DFT results

Compound	System	Theory	Remark	Result
bare Cu(111)	reaction Ru(dmpd)2 → C14H21Ru* + H* (by C-H scission; Ru(dmpd)2 = bis(2,4-dimethylpentadienyl)ruthenium), 1.48 nm² cell, gas at 10 Pa	transition-state theory on optB88-vdW//r2SCAN+rVV10	r2SCAN+rVV10 missed its lab check on sticking probabilities	Arrhenius Ea of the reaction from the adsorbed state at 250 °C 1.23 eV; log10 of the rate constant from the adsorbed state in s⁻¹ at 250 °C 0.7; log10 kr (reverse reaction, kr in s⁻¹) at 250 °C 8.0; log10 of the reactive sticking probability at 250 °C -7.3
model native oxide of Mo: a-MoO3, 4.1 OH nm⁻²	reaction Ru(tmm)(CO)3 → Ru(tmm)(CO)2* + CO (Ru(tmm)(CO)3 = tricarbonyl(trimethylenemethane)ruthenium) at a full inhibitor layer of acetic acid (bound by AcOH + OH* → C2H3O2* + H2O; 4.1 per nm²), less one molecule per cell,, 1.46 nm² cell	r2SCAN+rVV10	not checked against measurements; a structure isn't fully relaxed; from a constrained structure, not a true saddle; one patch of a glass that a learned potential made; the reference layer relaxed to a lower form	ETS(inhibited) − ETS(uninhibited), each at its best site 0.42 eV
a-SiO2 with a surface OH coverage of 4.1 per nm²	reaction O-H* + Ru(tmm)(CO)3 → O-Ru(CO)3(tmm·H)* (Ru(tmm)(CO)3 = tricarbonyl(trimethylenemethane)ruthenium) at a full inhibitor layer of (dimethylamino)dimethyl(3,3,3-trifluoropropyl)silane (bound by SiMe2(C2H4CF3)(NMe2) + H* → SiC5H10F3* + C2H7N; 2.1 per nm²), 1.45 nm² cell	HSE06-D3(BJ)//r2SCAN+rVV10	not checked against measurements; from a constrained structure, not a true saddle; one patch of a glass that a learned potential made; the slab has a lower form	transition-state energy relative to the separated reactants 1.06 eV; activation barrier from the adsorbed state 1.62 eV; ETS(inhibited) − ETS(uninhibited), each at its best site 0.94 eV
Mo(110), with half a layer of O in threefold hollows (2×1)	bis(ethylcyclopentadienyl)ruthenium adsorbed on a full inhibitor layer of (dimethylamino)trimethylsilane (bound by SiMe3(NMe2) → SiC3H9* + C2H6N*; 1.1 per nm²), less one molecule per cell,, 1.82 nm² cell, gas at 10 Pa	transition-state theory on r2SCAN+rVV10	not checked against measurements; with estimated vibrations	log10 of the equilibrium fractional coverage by the intact molecule at 250 °C, ignoring reactions -4.4
amorphous HfO2 with 6.7 OH per nm², carrying the product of O-H* + Ru(dmpd)2 → O-Ru(dmpd)* + Hdmpd	reaction Ru(dmpd)* + H2 → RuH(dmpd)* + H* (with that H on an atom that held the fragment), 1.19 nm² cell, gas at 10 Pa	transition-state theory on ωB97M-V//r2SCAN+rVV10	not checked against measurements; one patch of a glass that a learned potential made; the precursor's own reaction is doubtful; the product can fall back, so it assumes a further step that takes 1 s; the product is barely a minimum	log10(r_net / s⁻¹) per site at 150 °C, competing reactions neglected -17.5; log10(r_net / s⁻¹) per site at 250 °C, competing reactions neglected -16.3; log10(r_net / s⁻¹) per site at 350 °C, competing reactions neglected -15.4; log10(r_net / s⁻¹) per site at 450 °C, competing reactions neglected -14.8
TiN(111), with a full layer of O in the places of the next N, and H on one O in three, carrying the product of Ru(chd)(CO)3 → Ru(chd)(CO)2* + CO	reaction Ru(chd)(CO)2* + H2 → RuH(chd)(CO)2* + H* (with that H on an atom that held the fragment), 0.93 nm² cell, gas at 10 Pa	transition-state theory on r2SCAN+rVV10	not checked against measurements; other bonds change too; the product can fall back, so it assumes a further step that takes 1 s; with estimated vibrations	log10(r_net / s⁻¹) per site at 150 °C, competing reactions neglected -16.1; log10(r_net / s⁻¹) per site at 250 °C, competing reactions neglected -15.1; log10(r_net / s⁻¹) per site at 350 °C, competing reactions neglected -14.4; log10(r_net / s⁻¹) per site at 450 °C, competing reactions neglected -13.9
bare tungsten(110)	tris(acetylacetonato)ruthenium adsorbed, 1.48 nm² cell	transition-state theory on r2SCAN+rVV10	crowded by its periodic images; the adsorbed molecule has a nearly broken bond	activation energy of non-dissociative desorption at 250 °C (Arrhenius) 8.11 eV; log10 of the frequency factor for molecular desorption in s⁻¹ at 250 °C 25.0; common logarithm of k_des in s⁻¹ for the molecularly adsorbed species leaving intact at 150 °C -71.6; common logarithm of k_des in s⁻¹ for the molecularly adsorbed species leaving intact at 250 °C -53.1; common logarithm of k_des in s⁻¹ for the molecularly adsorbed species leaving intact at 350 °C -40.6; common logarithm of k_des in s⁻¹ for the molecularly adsorbed species leaving intact at 450 °C -31.6
clean C54-TiSi2(001)	H2 adsorbed on a full inhibitor layer of butylphosphonic acid (bound by BuPO3H2 → PC4H10O3* + H*; 3.8 per nm²), 1.57 nm² cell, gas at 10 Pa	transition-state theory on r2SCAN+rVV10	this method missed its lab check on layers' densities and losses; may be too slow, as its settled product isn't used; the slab has a lower form	log10 of the equilibrium fractional coverage by the intact molecule at 250 °C, ignoring reactions -9.0
hydroxylated monoclinic ZrO2(-111), with 4.5 bridging OH per nm², carrying the product of Ru(acac)2(CO)2 → Ru(acac)(CO)2* + acac*	H2 adsorbed, 1.33 nm² cell, gas at 10 Pa	transition-state theory on r2SCAN+rVV10	not checked against measurements; the precursor's own reaction is doubtful	log10 of the equilibrium fractional coverage by the intact molecule at 250 °C, ignoring reactions -7.6
disordered RuO2 layer on Ru(0001), with 3.8 OH per nm² (a model of ruthenium's native oxide)	reaction Ru(EtCp)2 → C14H17Ru* + H* (by C-H scission; Ru(EtCp)2 = bis(ethylcyclopentadienyl)ruthenium) at a full inhibitor layer of (dimethylamino)trimethylsilane (bound by SiMe3(NMe2) + H* → SiC3H9* + C2H7N; 2.5 per nm²), 1.57 nm² cell	optB88-vdW//r2SCAN+rVV10	not checked against measurements; from a constrained structure, not a true saddle; its electronic state is in doubt; one patch of a glass that a learned potential made	ETS(inhibited) − ETS(uninhibited), each at its best site 2.45 eV
Si0.5Ge0.5(100) with OH on the Si end and H on the Ge end of each dimer, placed on alternate sides of the row	reaction Ge-H* + MoO2Cl2 → Ge-MoO2Cl* + HCl, 1.22 nm² cell	rev-vdW-DF2//r2SCAN+rVV10	not checked against measurements; one random arrangement of the alloy	overall reaction energy, separated reactants to separated products (annealed surface) 0.01 eV
amorphous Si3N4 film surface with NH2 and NH site densities of 4.3 and 4.3 nm⁻², respectively	tetrakis(dimethylamido)hafnium adsorbed on a full inhibitor layer of (3-aminopropyl)triethoxysilane (bound by APTES → SiC9H22NO3* + H*; 1.7 per nm²), less one molecule per cell,, 1.16 nm² cell	r2SCAN+rVV10	one patch of a glass that a learned potential made; the slab has a lower form	minimum interatomic distance between N of the adsorbed molecule and H of the substrate surface 2.01 Å; minimum interatomic distance between Hf of the adsorbed molecule and N of the substrate surface 2.45 Å; height of the precursor's Hf relative to the undisturbed layer's topmost non-H atom -4.7 Å; total Bader charge of the adsorbed molecule -0.02 e